Simulation summary

When an O atom (neighbours Zn at 1.87 Å (which has 4 O), Ga at 1.95 Å (5 O), Zn at 2.07 Å (4 O), In at 2.28 Å (5 O); 2.17 Å from the defect) at an O vacancy (charge +2; the missing O was bonded to 1 In, 1 Ga and 2 Zn; nearest metals Zn at 1.9 Å, Ga at 2.0 Å, In at 2.0 Å, Zn at 2.7 Å and Zn at 3.7 Å) in a-InGaZnO (In:Ga:Zn = 2:1:1) (1 eV broadening, energy scale calibrated to ZnO's measured peak) is calculated with r2SCAN with a full core hole (remark: such values missed their lab check; a learned potential made the glass; includes a lasting rearrangement of the glass), the onset of the O K-edge absorption (where the cross-section reaches 0.25 Mb) is 531.84 eV, the centroid of the O K-edge absorption (over 528 to 548 eV) is 538.72 eV, the peak energy of the O K-edge absorption (1st of 2 peaks) is 534.7 eV and the peak energy of the O K-edge absorption (2nd of 2 peaks) is 545.1 eV. We ran LAK with a full core hole on r2SCAN geometries on an O atom (of a hydroxyl; neighbours Ga at 1.97 Å (which has 5 O), In at 2.22 Å (6 O), In at 2.47 Å (6 O); H at 0.975 Å; 0.97 Å from the defect) at interstitial H (charge +1; as a hydroxyl; nearest metals Ga at 2.4 Å, In at 2.6 Å, Ga at 2.7 Å, Ga at 2.7 Å and In at 3.2 Å) in a-InGaZnO (In:Ga:Zn = 3:2:1) (1 eV broadening, energy scale calibrated to ZnO's measured peak) (remark: such values missed their lab check; a learned potential made the glass) and found that its onset of the O K-edge absorption (where the cross-section reaches 0.25 Mb) is 533.68 eV, its centroid of the O K-edge absorption (over 528 to 548 eV) is 539.47 eV, its peak energy of the O K-edge absorption (1st of 2 peaks) is 537.0 eV and its peak energy of the O K-edge absorption (2nd of 2 peaks) is 540.2 eV. When an O atom (neighbours Ga at 1.85 Å (which has 4 O), Ga at 1.88 Å (5 O), In at 2.30 Å (6 O), In at 2.44 Å (6 O)) in amorphous In-Ga oxide (In:Ga = 3:1) (defect-free, quenched sample 8, 1 eV broadening, energy scale calibrated to ZnO's measured peak) is calculated with LAK with a full core hole on r2SCAN geometries (remark: such values missed their lab check; a learned potential made the glass), the onset of the O K-edge absorption (where the cross-section reaches 0.25 Mb) is 532.62 eV, the centroid of the O K-edge absorption (over 528 to 548 eV) is 538.92 eV, the peak energy of the O K-edge absorption (1st of 4 peaks) is 534.2 eV, the peak energy of the O K-edge absorption (2nd of 4 peaks) is 538.2 eV, the peak energy of the O K-edge absorption (3rd of 4 peaks) is 540.5 eV and the peak energy of the O K-edge absorption (4th of 4 peaks) is 545.9 eV. When an O atom (neighbours Ga at 1.84 Å (which has 4 O), Ga at 1.88 Å (6 O), Ga at 1.98 Å (6 O)) in amorphous indium-gallium oxide (1:5 In:Ga) (defect-free, quenched sample 3, rearranged to a lower form, 1 eV broadening, energy scale calibrated to ZnO's measured peak) is calculated with LAK with a full core hole on r2SCAN geometries (remark: such values missed their lab check; a learned potential made the glass), the onset of the O K-edge absorption (where the cross-section reaches 0.25 Mb) is 532.63 eV, the centroid of the O K-edge absorption (over 528 to 548 eV) is 539.26 eV, the peak energy of the O K-edge absorption (1st of 2 peaks) is 535.1 eV and the peak energy of the O K-edge absorption (2nd of 2 peaks) is 540.0 eV. When an O atom (neighbours In at 2.12 Å (which has 6 O), In at 2.15 Å (5 O), In at 2.16 Å (6 O), In at 2.22 Å (6 O)) in amorphous indium-zinc oxide (5:1 In:Zn) (defect-free, quenched sample 1, 1 eV broadening, energy scale calibrated to ZnO's measured peak) is calculated with r2SCAN with a full core hole (remark: such values missed their lab check; a learned potential made the glass), the onset of the O K-edge absorption (where the cross-section reaches 0.25 Mb) is 531.67 eV, the centroid of the O K-edge absorption (over 528 to 548 eV) is 538.32 eV, the peak energy of the O K-edge absorption (1st of 2 peaks) is 533.2 eV and the peak energy of the O K-edge absorption (2nd of 2 peaks) is 538.4 eV. We ran r2SCAN with half a core hole on an O atom (neighbours Zn at 1.92 Å (which has 4 O), Zn at 1.98 Å (4 O), In at 2.05 Å (6 O), In at 2.10 Å (5 O)) in amorphous indium-zinc oxide (1:3 In:Zn) (defect-free, quenched sample 5, 1 eV broadening, energy scale calibrated to ZnO's measured peak) (remark: such values missed their lab check; a learned potential made the glass) and found that its onset of the O K-edge absorption (where the cross-section reaches 0.25 Mb) is 531.79 eV, its centroid of the O K-edge absorption (over 528 to 548 eV) is 539.19 eV, its peak energy of the O K-edge absorption (1st of 4 peaks) is 533.8 eV, its peak energy of the O K-edge absorption (2nd of 4 peaks) is 535.8 eV, its peak energy of the O K-edge absorption (3rd of 4 peaks) is 540.0 eV and its peak energy of the O K-edge absorption (4th of 4 peaks) is 546.1 eV. When an O atom (neighbours Zn at 1.92 Å (which has 4 O), Ga at 1.94 Å (5 O), Zn at 1.96 Å (4 O), Zn at 2.09 Å (4 O)) in a-InGaZnO (In:Ga:Zn = 1:3:6) (defect-free, quenched sample 7, 1 eV broadening, energy scale calibrated to ZnO's measured peak) is calculated with r2SCAN with a full core hole (remark: such values missed their lab check; a learned potential made the glass), the onset of the O K-edge absorption (where the cross-section reaches 0.25 Mb) is 532.14 eV, the centroid of the O K-edge absorption (over 528 to 548 eV) is 539.15 eV, the peak energy of the O K-edge absorption (1st of 4 peaks) is 535.1 eV, the peak energy of the O K-edge absorption (2nd of 4 peaks) is 537.3 eV, the peak energy of the O K-edge absorption (3rd of 4 peaks) is 539.8 eV and the peak energy of the O K-edge absorption (4th of 4 peaks) is 543.8 eV. We ran r2SCAN with half a core hole on an O atom (neighbours Zn at 1.95 Å (which has 4 O), Zn at 1.97 Å (4 O), In at 2.17 Å (5 O), In at 2.48 Å (6 O)) in amorphous indium-zinc oxide (1:2 In:Zn) (defect-free, quenched sample 6, 1 eV broadening, energy scale calibrated to ZnO's measured peak) (remark: such values missed their lab check; a learned potential made the glass) and found that its onset of the O K-edge absorption (where the cross-section reaches 0.25 Mb) is 531.07 eV, its centroid of the O K-edge absorption (over 528 to 548 eV) is 538.39 eV, its peak energy of the O K-edge absorption (1st of 2 peaks) is 534.9 eV and its peak energy of the O K-edge absorption (2nd of 2 peaks) is 538.0 eV. When an O atom (neighbours Ga at 1.85 Å (which has 4 O), Ga at 1.95 Å (5 O), Ga at 1.96 Å (4 O)) in a-InGaZnO (In:Ga:Zn = 2:3:1) (defect-free, quenched sample 3, 1 eV broadening, energy scale calibrated to ZnO's measured peak) is calculated with r2SCAN with half a core hole (remark: such values missed their lab check; a learned potential made the glass), the onset of the O K-edge absorption (where the cross-section reaches 0.25 Mb) is 532.39 eV, the centroid of the O K-edge absorption (over 528 to 548 eV) is 539.32 eV, the peak energy of the O K-edge absorption (1st of 4 peaks) is 534.8 eV, the peak energy of the O K-edge absorption (2nd of 4 peaks) is 538.4 eV, the peak energy of the O K-edge absorption (3rd of 4 peaks) is 541.7 eV and the peak energy of the O K-edge absorption (4th of 4 peaks) is 546.8 eV. When an O atom (neighbours Ga at 1.99 Å (which has 5 O), In at 2.15 Å (5 O), In at 2.18 Å (6 O), In at 2.45 Å (5 O); 2.8 Å from the defect) at an O vacancy (charge +2; the missing O was bonded to 3 In; nearest metals In at 2.7 Å, In at 2.7 Å, Ga at 2.8 Å, In at 2.9 Å and In at 3.2 Å) in amorphous indium-gallium oxide (1:1 In:Ga) (1 eV broadening, energy scale calibrated to ZnO's measured peak) is calculated with r2SCAN with half a core hole (remark: such values missed their lab check; a learned potential made the glass), the onset of the O K-edge absorption (where the cross-section reaches 0.25 Mb) is 531.42 eV, the centroid of the O K-edge absorption (over 528 to 548 eV) is 538.60 eV, the peak energy of the O K-edge absorption (1st of 3 peaks) is 534.5 eV, the peak energy of the O K-edge absorption (2nd of 3 peaks) is 538.4 eV and the peak energy of the O K-edge absorption (3rd of 3 peaks) is 541.1 eV. We ran LAK with a full core hole on r2SCAN geometries on an O atom (neighbours Zn at 2.01 Å (which has 5 O), Zn at 2.07 Å (4 O), In at 2.11 Å (5 O), Zn at 2.13 Å (5 O)) in amorphous In-Ga-Zn oxide (In:Ga:Zn = 3:1:1) (defect-free, quenched sample 8, 1 eV broadening, energy scale calibrated to ZnO's measured peak) (remark: such values missed their lab check; a learned potential made the glass) and found that its onset of the O K-edge absorption (where the cross-section reaches 0.25 Mb) is 531.60 eV, its centroid of the O K-edge absorption (over 528 to 548 eV) is 538.52 eV, its peak energy of the O K-edge absorption (1st of 3 peaks) is 533.8 eV, its peak energy of the O K-edge absorption (2nd of 3 peaks) is 544.3 eV and its peak energy of the O K-edge absorption (3rd of 3 peaks) is 546.3 eV. When an O atom (neighbours Zn at 1.94 Å (which has 4 O), Zn at 2.02 Å (4 O), In at 2.11 Å (5 O), In at 2.31 Å (5 O); 2.4 Å from the defect) at an O vacancy (charge +2; the missing O was bonded to 2 In and 2 Zn; nearest metals Zn at 2.3 Å, Zn at 2.4 Å, In at 2.4 Å, In at 2.7 Å and Zn at 2.9 Å) in amorphous indium-zinc oxide (1:5 In:Zn) (1 eV broadening, energy scale calibrated to ZnO's measured peak) is calculated with r2SCAN with a full core hole (remark: such values missed their lab check; a learned potential made the glass), the onset of the O K-edge absorption (where the cross-section reaches 0.25 Mb) is 531.88 eV, the centroid of the O K-edge absorption (over 528 to 548 eV) is 538.40 eV, the peak energy of the O K-edge absorption (1st of 3 peaks) is 533.7 eV, the peak energy of the O K-edge absorption (2nd of 3 peaks) is 538.9 eV and the peak energy of the O K-edge absorption (3rd of 3 peaks) is 542.5 eV. When an O atom (neighbours Ga at 1.80 Å (which has 4 O), Ga at 1.86 Å (4 O), Zn at 2.05 Å (5 O); 3.01 Å from the defect) at an O vacancy (charge 0; the missing O was bonded to 1 In and 2 Ga; nearest metals Ga at 1.8 Å, In at 1.8 Å, Ga at 2.8 Å, Ga at 3.3 Å and Zn at 3.3 Å) in a-InGaZnO (In:Ga:Zn = 1:3:2) (1 eV broadening, energy scale calibrated to ZnO's measured peak) is calculated with LAK with a full core hole on r2SCAN geometries (remark: such values missed their lab check; a learned potential made the glass), the onset of the O K-edge absorption (where the cross-section reaches 0.25 Mb) is 531.55 eV, the centroid of the O K-edge absorption (over 528 to 548 eV) is 539.14 eV, the peak energy of the O K-edge absorption (1st of 4 peaks) is 534.5 eV, the peak energy of the O K-edge absorption (2nd of 4 peaks) is 538.4 eV, the peak energy of the O K-edge absorption (3rd of 4 peaks) is 540.7 eV and the peak energy of the O K-edge absorption (4th of 4 peaks) is 545.7 eV. When an O atom (neighbours In at 2.03 Å (which has 4 O), In at 2.04 Å (4 O), In at 2.12 Å (6 O); 1.82 Å from the defect) at an O vacancy (charge +2; the missing O was bonded to 3 In and 1 Ga; nearest metals In at 2.3 Å, Ga at 2.4 Å, In at 2.5 Å, In at 3.2 Å and Ga at 3.5 Å) in amorphous indium-gallium oxide (2:1 In:Ga) (1 eV broadening, energy scale calibrated to ZnO's measured peak) is calculated with r2SCAN with half a core hole (remark: such values missed their lab check; a learned potential made the glass), the onset of the O K-edge absorption (where the cross-section reaches 0.25 Mb) is 531.53 eV, the centroid of the O K-edge absorption (over 528 to 548 eV) is 538.46 eV, the peak energy of the O K-edge absorption (1st of 4 peaks) is 533.5 eV, the peak energy of the O K-edge absorption (2nd of 4 peaks) is 537.4 eV, the peak energy of the O K-edge absorption (3rd of 4 peaks) is 543.1 eV and the peak energy of the O K-edge absorption (4th of 4 peaks) is 545.2 eV. We ran r2SCAN with a full core hole on an O atom (neighbours Ga at 1.91 Å (which has 4 O), Zn at 2.03 Å (4 O), In at 2.11 Å (4 O), In at 2.22 Å (5 O); 2.43 Å from the defect) at an O vacancy (charge +2; the missing O was bonded to 2 In, 1 Ga and 1 Zn; nearest metals In at 2.0 Å, Zn at 2.3 Å, Ga at 2.3 Å, In at 2.7 Å and In at 3.4 Å) in a-InGaZnO (In:Ga:Zn = 4:2:3) (1 eV broadening, energy scale calibrated to ZnO's measured peak) (remark: such values missed their lab check; a learned potential made the glass; the structure isn't a minimum in HSE06) and found that its onset of the O K-edge absorption (where the cross-section reaches 0.25 Mb) is 532.20 eV, its centroid of the O K-edge absorption (over 528 to 548 eV) is 538.55 eV, its peak energy of the O K-edge absorption (1st of 4 peaks) is 533.7 eV, its peak energy of the O K-edge absorption (2nd of 4 peaks) is 535.3 eV, its peak energy of the O K-edge absorption (3rd of 4 peaks) is 536.6 eV and its peak energy of the O K-edge absorption (4th of 4 peaks) is 542.6 eV. We ran r2SCAN with half a core hole on an O atom (neighbours Ga at 1.84 Å (which has 5 O), Ga at 1.93 Å (6 O), Zn at 2.05 Å (4 O), Zn at 2.11 Å (4 O)) in amorphous Ga-Zn oxide (Ga:Zn = 1:2) (defect-free, quenched sample 5, 1 eV broadening, energy scale calibrated to ZnO's measured peak) (remark: such values missed their lab check; a learned potential made the glass) and found that its onset of the O K-edge absorption (where the cross-section reaches 0.25 Mb) is 532.50 eV, its centroid of the O K-edge absorption (over 528 to 548 eV) is 539.67 eV, its peak energy of the O K-edge absorption (1st of 4 peaks) is 534.9 eV, its peak energy of the O K-edge absorption (2nd of 4 peaks) is 539.6 eV, its peak energy of the O K-edge absorption (3rd of 4 peaks) is 542.2 eV and its peak energy of the O K-edge absorption (4th of 4 peaks) is 545.9 eV.